Computed values

Compound & Case & Theory & Remark & Net W growth per cycle (300 °C) [atoms/nm²] \\
\hline
thermal ALD of W on W(110) using W(CH3)6 and H2O & doses: 10 Pa for 2 s then 100 Pa for 10 s, with 5 s purges & a mean-field microkinetic model on r2SCAN+rVV10//rev-vdW-DF2 (worse than guessing on published processes) & this model missed its lab check; the model has no sink for the precursor's carbon, so any that stays limits growth; saturation is unsure, as dense layers rebuild the surface; no growth of W, with solid WC favoured; that may be false, as this functional puts deposition too far uphill & 0.030 \\